Simulation summary

Compound	Space group	Case	Method	Nearest-neighbor distance averaged over all atoms [Å]	Separation of the film's two opposite outermost atomic planes [Å]	Minimum interatomic distance [Å]
IrRu	P-3m1, trigonal	(10-10) surface, 7.0 Å film	GGA-PBEsol	2.588	5.212	2.559